r2SCAN gives NaCaPt6Au2B2 (P6/mmm, no. 191) a net magnetization of 0.00 μB per atom.

r2SCAN+rVV10 predicts that the (001) surface of Zn2SiS4 (Pnma) has a specific surface energy of 0.49 J/m².

Experiment gives Rb2Te (phase not stated) a band gap of 3.3 eV. G0W0@r2SCAN gives antifluorite Rb2Te a bandgap calculated with G0W0 of 3.71 eV.

DD-r2SCANH with spin-orbit coupling predicts that Sr2P2S6 (P2_1/c, no. 14) has a DD-r2SCANH minimum direct gap minus fundamental gap of 0.00 eV.

r2SCAN predicts that Ruddlesden–Popper Sr3Ru2O7 (Ccce, no. 68) (remark: the magnetic order is undecided) has a maximum on-site magnetic moment of 1.12 μ_B, a magnetization of 0.30 T, a magnitude of the spin polarization at the Fermi level of 100 % and an E(lowest non-FM order) − E(FM) of 1 meV per magnetic atom.

r2SCAN predicts that NaHf2SnB3 (P-3m1, no. 164) has a formation energy from the elements of -0.73 eV per atom.

PBE0 gives GdAl23Ge6O48 (Pm, no. 6) (remark: the magnetic order is undecided) a net magnetization of 0.09 μB per atom.

DD-r2SCANH with spin-orbit coupling gives Ga2Al3Sb5 (Imm2, no. 44) a DD-r2SCANH minimum direct gap minus fundamental gap of 0.21 eV.

In experiments on GeO2 (amorphous), the optical gap is 5.6 eV (absorption edge, fused glass). HSE06 gives GeO2 (Pbcn, no. 60) a computed Eg of 4.01 eV.

r2SCAN gives RuB (Pmma, no. 51) a formation energy from the elements of -0.11 eV per atom.

r2SCAN predicts that the (0001) surface of Ti4Nb2SnB10S2 (P-6m2) has a specific surface energy of 0.23 J/m².

r2SCAN+rVV10 gives the (101) RuBi2 surface (Pnnm, no. 58) a specific surface energy of 1.11 J/m².